First-principles data

Within r2SCAN, Al4As3InN2 (space group I-4m2) is found to have an a of 3.710 Å, a cell parameter along the c axis of 25.71 Å, a density ρ of 4.464 g/cm³ and a mean nearest-neighbour distance of 2.192 Å.
NbMoTe4 (space group Amm2) (+0.8% uniaxial strain along [100]) was studied in rev-vdW-DF2, where its cell volume per atom equals 26.0 Å^3/atom.
C6Ge2Pb3Si5 (space group P3m1) was studied in rev-vdW-DF2, where its formation enthalpy equals 0.54 eV atom⁻¹.
Within r2SCAN, ZrCo5NiGe6 (space group Cmm2) is found to have an a of 5.087 Å, a lattice parameter b of 8.666 Å, a cell parameter along the c axis of 7.734 Å, a density ρ of 8.577 g/cm³, a mean nearest-neighbour distance of 2.439 Å and a minimum first-shell coordination distance d_min of Ge of 2.409 Å.